DFT results

Pt6PdSn in P4/mmm, gallium-on-tin substitution (Ga_Sn), 1 out of 4 by r2SCAN+SOC -> density of states within about 0.4 eV of the Fermi level 0.921 states/eV per atom
GeSi6C in Pmm2 by GFN1-xTB (tight binding) -> density of states within about 0.4 eV of the Fermi level 0.103 states/eV per atom
SrAg2GeSi in I4mm by HSE03 -> density of states within about 0.4 eV of the Fermi level 0.281 states/eV per atom
CrPd9Cu2 in P4/mmm by BEEF-vdW (remark: not the ground state) -> density of states within about 0.4 eV of the Fermi level 1.090 states/eV per atom, spin polarisation near the Fermi level 22.06 %, largest spin moment on one atom 2.850 μB